Simulation summary

Within r2SCANh, Sr<sub>16</sub>ScRh<sub>7</sub>Ta<sub>8</sub>O<sub>48</sub> (No. 87) is found to have a volume per atom of 12.5 Å³/atom. Ti3Cd3O (Fd-3m) was studied in PBEsol, where its volume per atom equals 15.8 Å³/atom. Within BEEF-vdW, intermetallic Zr<sub>2</sub>Co<sub>2</sub>Zn (No. 71) is found to have a volume per atom of 16.1 Å³/atom. intermetallic HfCoSn (No. 189) was studied in r2SCAN, where its volume per atom equals 17.2 Å³/atom. magnesium nickel oxide (MgNi<sub>4</sub>O<sub>6</sub>) (No. 63) was studied in r2SCAN, where its volume per atom equals 9.1 Å³/atom. Within r2SCAN+U, nickel oxide (Ni<sub>5</sub>O<sub>6</sub>) (No. 12) is found to have a volume per atom of 9.6 Å³/atom. Within r2SCAN, Th<sub>2</sub>CN (No. 123) (spin-unpolarized) is found to have a volume per atom of 18.4 Å³/atom. Within r2SCAN, hafnium nickel silicide (HfNi<sub>6</sub>Si<sub>4</sub>) (No. 187) is found to have a volume per atom of 11.9 Å³/atom.